We ran LAK on r2SCAN geometries on an O atom (neighbours Ga at 1.93 Å (which has 5 O), In at 2.09 Å (5 O), In at 2.11 Å (6 O), In at 2.16 Å (6 O); 3.86 Å from the defect) at interstitial H (charge -1; as H on metal; nearest metals In at 1.9 Å, Zn at 1.9 Å, In at 2.3 Å, Ga at 3.1 Å and In at 3.3 Å) in amorphous InGaZnO4 of low density (4.75 g/cm³) (remark: such values missed their lab check; a learned potential made the glass; usually not the lowest form at this charge; includes a lasting rearrangement of the glass) and found that its NQCC C_Q for ¹⁷O is -1.68 MHz and its electric-field-gradient (EFG) asymmetry η is 0.63.

When an O atom (bonded to 2 Ga and 1 Zn at 1.83 to 2.00 Å) in amorphous multicomponent oxide with In, Ga and Zn cations in a mole ratio of 1:3:2 (defect-free, quenched sample 1) is calculated with HSE06 on r2SCAN geometries (remark: such values missed their lab check; a learned potential made the glass), the NQCC C_Q for ¹⁷O is -6.49 MHz.

When an O atom (bonded to 2 In and 1 Ga at 1.81 to 2.09 Å) in amorphous multicomponent oxide with In, Ga and Zn cations in a mole ratio of 2:2:1 (defect-free, quenched sample 6) is calculated with LAK on r2SCAN geometries (remark: such values missed their lab check; a learned potential made the glass), the NQCC C_Q for ¹⁷O is 4.87 MHz.

We ran LAK on r2SCAN geometries on an O atom (bonded to 1 In, 1 Ga and 1 Zn; 3.50 Å from the defect) at an O vacancy (charge 0; the missing O was bonded to 2 In and 2 Zn; nearest metals In at 2.0 Å, In at 2.2 Å, Zn at 2.6 Å, Zn at 3.1 Å and In at 3.7 Å) in amorphous multicomponent oxide with In, Ga and Zn cations in a mole ratio of 2:1:2 (remark: such values missed their lab check; a learned potential made the glass; it may ionize in a larger cell) and found that its NQCC C_Q for ¹⁷O is 3.83 MHz.

When an O atom (bonded to 1 In, 1 Ga and 1 Zn; 3.25 Å from the defect) at an O vacancy holding one H (charge +1; as H on metal; the missing O was bonded to 3 In and 1 Zn; nearest metals In at 2.1 Å, In at 2.3 Å, Zn at 2.3 Å, In at 2.4 Å and Zn at 3.2 Å) in amorphous multicomponent oxide with In, Ga and Zn cations in a mole ratio of 4:2:3 is calculated with r2SCAN meta-GGA (remark: such values missed their lab check; a learned potential made the glass), the NQCC C_Q for ¹⁷O is 3.95 MHz and the electric-field-gradient (EFG) asymmetry η is 0.09.